DFT results

At the PET-OMAD-S+D3(BJ) (machine-learned potential) level, Zn3SSe2 in P3m1 shows a ΔHf of -0.68 eV/atom.

At the r2SCAN meta-GGA level, Zr10PdPt in C2/m shows a ΔHf of -0.26 eV/atom.

At the PET-OMat-S (machine-learned potential) level, NiTlSe in C2/m shows a ΔHf of -0.22 eV/atom.

According to DFT (PBEsol), ordered Sc2Te0.75Se0.25 in Amm2 has a ΔHf of -0.89 eV/atom.

At the r2SCAN meta-GGA level, CaAu4Sb2 in R-3m shows a ΔHf of -0.33 eV/atom.

According to DFT (PBEsol), MgZrPdIn in F-43m has a ΔHf of -0.45 eV/atom.

According to DFT (PBEsol), Ba2Ni2Pd2Sb3 in I-4m2 has a ΔHf of -0.54 eV/atom.

At the MACE-MPA-0+D3(BJ) (machine-learned potential) level, As2SeS2O2 in C2/c shows a ΔHf of -0.45 eV/atom.

According to HSE06 hybrid DFT, Hf4BP3 in Pm-3m (remark: doubtful: it includes the strain energy of another functional's geometry) has a ΔHf of -1.18 eV/atom.

According to rMS-RPBEl, Mg2CdAuZn4 in Pm (remark: doubtful: it includes the strain energy of another functional's geometry) has a ΔHf of -0.13 eV/atom.

According to BLYP+D3(BJ), CuGe2O5 in P-1 (remark: doubtful: it includes the strain energy of another functional's geometry) has a ΔHf of -1.24 eV/atom.

According to r²SCAN+rVV10, MnRh3O8 in R-3m (remark: doubtful: it includes the strain energy of another functional's geometry) has a ΔHf of -1.08 eV/atom.